Simulation summary

orthorhombic Bi2SiO5 (space group Cmc2_1)
functional: r²SCAN
Bi 6s orbital occupancy per atom: 1.8
occupied Bi 6s band centre relative to the VBM: -7.92 eV
Bi 6p orbital occupancy per atom: 1.3
occupied Bi 6p band centre relative to the VBM: -3.50 eV
Si 3p orbital occupancy per atom: 0.9
occupied Si 3p band centre relative to the VBM: -4.91 eV

orthorhombic LaAu2Al4 (space group Pnma)
functional: r²SCAN
La 5d orbital occupancy per atom: 2.6
occupied La 5d band centre relative to EF: -2.76 eV
La 4f orbital occupancy per atom: 0.2
occupied La 4f band centre relative to EF: -1.82 eV
Au 5d orbital occupancy per atom: 9.5
occupied Au 5d band centre relative to EF: -5.95 eV

rhombohedral Y2Ni16Zn (space group R3m)
functional: r²SCAN
Y 4d orbital occupancy per atom: 2.3
occupied Y 4d band centre relative to EF: -2.88 eV
Ni 3d orbital occupancy per atom: 8.9
occupied Ni 3d band centre relative to EF: -2.10 eV
Zn 3d orbital occupancy per atom: 10
occupied Zn 3d band centre relative to EF: -7.48 eV

orthorhombic SrCa3Pt2 (space group Pmc2_1)
functional: r²SCAN
Pt 5d orbital occupancy per atom: 9.5
occupied Pt 5d band centre relative to EF: -2.98 eV

rhombohedral YNi4ZnGa2 (space group R-3m)
functional: r²SCAN
Ga 4s orbital occupancy per atom: 1.3
occupied Ga 4s band centre relative to EF: -7.23 eV
Ga 4p orbital occupancy per atom: 2.7
occupied Ga 4p band centre relative to EF: -3.43 eV

triclinic C32H20N4 (space group P-1)
functional: r2SCAN+rVV10
C 2p orbital occupancy per atom: 2.8
occupied C 2p band centre relative to the VBM: -5.69 eV
H 1s orbital occupancy per atom: 0.7
occupied H 1s band centre relative to the VBM: -6.88 eV
N 2p orbital occupancy per atom: 3.4
occupied N 2p band centre relative to the VBM: -5.28 eV

Zr4V4Ni3Ru (space group Amm2)
functional: r²SCAN
Ru 4d orbital occupancy per atom: 7.3
occupied Ru 4d band centre relative to EF: -2.89 eV

Ni2UO2(PO4)2 (space group C2/m)
functional: r2SCAN+U
Ni 3d orbital occupancy per atom: 8.2
occupied Ni 3d band centre relative to the VBM: -2.60 eV
U 6d orbital occupancy per atom: 1.7
occupied U 6d band centre relative to the VBM: -4.17 eV
U 5f orbital occupancy per atom: 2.4
occupied U 5f band centre relative to the VBM: -2.46 eV

orthorhombic Ca3O2(AsO4) (space group Cmc2_1)
functional: r²SCAN
As 4s orbital occupancy per atom: 0.5
occupied As 4s band centre relative to the VBM: -8.55 eV
As 4p orbital occupancy per atom: 1.2
occupied As 4p band centre relative to the VBM: -5.07 eV
O 2p orbital occupancy per atom: 5.1
occupied O 2p band centre relative to the VBM: -2.16 eV

Tl2AgAsSe4 (space group P1)
functional: r2SCAN+rVV10
Tl 6s orbital occupancy per atom: 1.9
occupied Tl 6s band centre relative to the VBM: -4.53 eV
Tl 6p orbital occupancy per atom: 1.1
Ag 4d orbital occupancy per atom: 9.8
occupied Ag 4d band centre relative to the VBM: -3.59 eV
As 4s orbital occupancy per atom: 1.5

RaSe2F10 (space group C2/c)
functional: r2SCAN+rVV10
Se 4p orbital occupancy per atom: 1.7
occupied Se 4p band centre relative to the VBM: -5.35 eV
F 2p orbital occupancy per atom: 5.5
occupied F 2p band centre relative to the VBM: -2.79 eV

hexagonal Ba3SbBO3 (space group P6_3/mmc)
functional: r2SCAN+rVV10
B 2p orbital occupancy per atom: 1.0
occupied B 2p band centre relative to the VBM: -5.65 eV
O 2p orbital occupancy per atom: 5.1
occupied O 2p band centre relative to the VBM: -4.12 eV

monoclinic Sr2RhF7 (space group P2_1/c)
functional: r²SCAN
Rh 4d orbital occupancy per atom: 7.1
occupied Rh 4d band centre relative to the VBM: -1.79 eV
F 2p orbital occupancy per atom: 5.7
occupied F 2p band centre relative to the VBM: -3.90 eV

triclinic C17H6F4I2N2O (space group P-1)
functional: r2SCAN+rVV10
N 2p orbital occupancy per atom: 3.5
occupied N 2p band centre relative to the VBM: -3.56 eV
I 5p orbital occupancy per atom: 4.8
occupied I 5p band centre relative to the VBM: -1.49 eV
F 2p orbital occupancy per atom: 5.2
occupied F 2p band centre relative to the VBM: -6.10 eV

tetragonal ScCo4Ga3 (space group P4/mmm)
functional: r²SCAN
Ga 4p orbital occupancy per atom: 2.5
occupied Ga 4p band centre relative to EF: -3.86 eV

monoclinic Ag5TeO5 (space group C2/m)
functional: r²SCAN
O 2p orbital occupancy per atom: 5.0
occupied O 2p band centre relative to EF: -4.23 eV

trigonal CaRh2P2 (space group P3_221)
functional: r²SCAN
Rh 4d orbital occupancy per atom: 8.3
occupied Rh 4d band centre relative to the VBM: -3.42 eV
P 3p orbital occupancy per atom: 3.7
occupied P 3p band centre relative to the VBM: -4.35 eV

tetragonal Zr4TaGa3 (space group I4/mcm)
functional: r²SCAN
Zr 4d orbital occupancy per atom: 3.0
occupied Zr 4d band centre relative to EF: -1.52 eV
Ta 5d orbital occupancy per atom: 4.0
occupied Ta 5d band centre relative to EF: -1.78 eV
Ga 4s orbital occupancy per atom: 1.1
occupied Ga 4s band centre relative to EF: -6.60 eV

hexagonal Ti6VBi2 (space group P-62m)
functional: r²SCAN
Bi 6p orbital occupancy per atom: 3.8
occupied Bi 6p band centre relative to EF: -3.68 eV

tetragonal BaMnBiF (space group P4/nmm)
functional: r2SCAN+rVV10
Ba 5p orbital occupancy per atom: 6.0
occupied Ba 5p band centre relative to the VBM: -13.49 eV
Mn 3d orbital occupancy per atom: 5.5
occupied Mn 3d band centre relative to the VBM: -3.26 eV
Bi 6s orbital occupancy per atom: 1.8
occupied Bi 6s band centre relative to the VBM: -10.58 eV

orthorhombic C11H18N8O3 (space group Pmn2_1)
functional: r2SCAN+rVV10
N 2p orbital occupancy per atom: 4.0
occupied N 2p band centre relative to the VBM: -4.54 eV

monoclinic Li2Ti3O7 (space group P2_1/m)
functional: r²SCAN
Ti 3d orbital occupancy per atom: 2.0
occupied Ti 3d band centre relative to the VBM: -2.79 eV
O 2p orbital occupancy per atom: 4.9
occupied O 2p band centre relative to the VBM: -1.98 eV

TiNbSn (space group P63/mmc)
functional: r²SCAN
Sn 5p orbital occupancy per atom: 3.0
occupied Sn 5p band centre relative to EF: -3.39 eV

Cr2Pd6Cu (space group Fmmm)
functional: r²SCAN
Cr 3d orbital occupancy per atom: 4.8
occupied Cr 3d band centre relative to EF: -1.95 eV
Pd 4d orbital occupancy per atom: 9.3
occupied Pd 4d band centre relative to EF: -2.87 eV
Cu 3d orbital occupancy per atom: 9.7
occupied Cu 3d band centre relative to EF: -2.43 eV